{"compound": "amorphous InGaZnO4 of low density (5.24 g/cm³)", "system": "Zn atom (neighbours O at 1.90, 1.95, 2.07 and 2.13 Å; nearest metal Ga at 2.83 Å), defect-free, quenched sample 6", "method": "LAK ΔSCF on r2SCAN geometries", "remark": "not checked against measurements; a learned potential made the glass", "core-level Zn 2p binding-energy shift (relative to its element's mean in the defect-free film) [eV]": 0.22}
{"compound": "amorphous In-Ga-Zn oxide (In:Ga:Zn = 1:1:2)", "system": "Zn atom (with a share of the trapped electrons; neighbours O at 1.91, 1.98 and 2.08 Å; nearest metal Zn at 2.61 Å; 4.59 Å from the defect) at interstitial H (charge -1; as a hydroxyl; nearest metals In at 2.5 Å, In at 2.6 Å, Zn at 2.6 Å, Zn at 2.8 Å and In at 2.9 Å)", "method": "HSE06 ΔSCF on r2SCAN geometries", "remark": "not checked against measurements; a learned potential made the glass; metals trap two of the electrons, and in HSE06 such forms are almost never as stable as charge +1; without the cell's charged background, about 0.2 eV higher per unit of positive charge", "core-level Zn 2p binding-energy shift (relative to its element's mean in the defect-free film) [eV]": -0.28}
{"compound": "amorphous 1:1:4 indium-gallium-zinc oxide", "system": "Zn atom (neighbours O at 1.96, 2.01 and 2.06 Å; H at 1.65 Å; nearest metal Zn at 2.91 Å; 1.65 Å from the defect) at interstitial H (charge -1; as H on metal; nearest metals Zn at 1.6 Å, Zn at 1.9 Å, Zn at 2.6 Å, Zn at 2.8 Å and Zn at 2.9 Å)", "method": "r2SCAN ΔSCF", "remark": "not checked against measurements; a learned potential made the glass; usually not the lowest form at this charge; includes a lasting rearrangement of the glass; without the cell's charged background, about 0.2 eV higher per unit of positive charge", "core-level Zn 2p binding-energy shift (relative to its element's mean in the defect-free film) [eV]": 0.26}
{"compound": "amorphous 5:1:6 indium-gallium-zinc oxide", "system": "Zn atom (neighbours O at 1.90, 1.90, 1.97 and 2.16 Å; nearest metal Zn at 2.99 Å), no defects, quench #2", "method": "LAK ΔSCF on r2SCAN geometries", "remark": "not checked against measurements; a learned potential made the glass", "core-level Zn 2p binding-energy shift (relative to its element's mean in the defect-free film) [eV]": -0.06}
{"compound": "amorphous In-Zn mixed oxide with a molar In-to-Zn ratio of 1:3", "system": "Zn atom (with a share of the trapped electrons; neighbours O at 2.00, 2.01 and 2.28 Å; nearest metal Zn at 2.59 Å; 1.69 Å from the defect) at an O vacancy (charge 0; the missing O was bonded to 1 In and 3 Zn; nearest metals Zn at 1.7 Å, Zn at 1.9 Å, In at 2.2 Å, Zn at 2.4 Å and Zn at 3.1 Å)", "method": "r2SCAN ΔSCF", "remark": "not checked against measurements; a learned potential made the glass; it may ionize in a larger cell", "core-level Zn 2p binding-energy shift (relative to its element's mean in the defect-free film) [eV]": -0.05}
{"compound": "amorphous 2:1:1 indium-gallium-zinc oxide", "system": "Zn atom (with a share of the trapped electrons; neighbours O at 1.88 and 2.03 Å; H at 1.76 Å; nearest metal In at 2.68 Å; 1.47 Å from the defect) at an O vacancy holding one H (charge -1; as H on metal; the missing O was bonded to 2 In and 2 Zn; nearest metals Zn at 1.5 Å, In at 2.1 Å, In at 2.2 Å, Zn at 2.4 Å and In at 3.4 Å)", "method": "LAK ΔSCF on r2SCAN geometries", "remark": "not checked against measurements; a learned potential made the glass; it may ionize in a larger cell; metals trap two of the electrons, and in HSE06 such forms are almost never as stable as charge +1; without the cell's charged background, about 0.2 eV higher per unit of positive charge", "core-level Zn 2p binding-energy shift (relative to its element's mean in the defect-free film) [eV]": 0.19}
{"compound": "amorphous 1:2:1 indium-gallium-zinc oxide", "system": "Zn atom (neighbours O at 1.87, 1.92, 2.08 and 2.44 Å; nearest metal Ga at 3.10 Å; 2.49 Å from the defect) at an O vacancy (charge +2; the missing O was bonded to 1 In, 2 Ga and 1 Zn; nearest metals Ga at 2.4 Å, Zn at 2.5 Å, In at 2.5 Å, Ga at 2.8 Å and Ga at 3.6 Å)", "method": "r2SCAN ΔSCF", "remark": "not checked against measurements; a learned potential made the glass; without the cell's charged background, about 0.2 eV higher per unit of positive charge", "core-level Zn 2p binding-energy shift (relative to its element's mean in the defect-free film) [eV]": 0.70}
{"compound": "zincite (ZnO)", "system": "substitutional Hf on the Zn site (HfZn), charge +2, atom: Zn with 4 O at 1.93 to 2.09 Å, 3.3 Å from the defect", "method": "PBEsol ΔSCF on r2SCAN geometries", "remark": "such values missed their lab check, which had only other elements", "core-level Zn 2p binding-energy shift (relative to the perfect crystal) [eV]": 0.99}
{"compound": "amorphous In-Ga-Zn oxide (In:Ga:Zn = 3:1:1)", "system": "Zn atom (neighbours O at 1.93, 2.08, 2.12 and 2.12 Å; H at 1.78 Å; nearest metal In at 3.08 Å; 1.78 Å from the defect) at an O vacancy holding two H (charge 0; as two H on metals; the missing O was bonded to 2 In and 2 Zn; nearest metals Zn at 1.9 Å, In at 2.2 Å, Zn at 2.5 Å, In at 2.5 Å and Zn at 3.0 Å)", "method": "LAK ΔSCF on r2SCAN geometries", "remark": "not checked against measurements; a learned potential made the glass", "core-level Zn 2p binding-energy shift (relative to its element's mean in the defect-free film) [eV]": 0.53}